Calculated properties

With SCAN, we obtain for B2 PtAl in Pm-3m a DOS near E_F (about ±0.4 eV) of 0.313 states/eV per atom.
Calculations on the rhombohedral MgNi4P2(11-20) surface in #166 (9.4 Å film) with SOGGA yield a work function of 4.69 eV.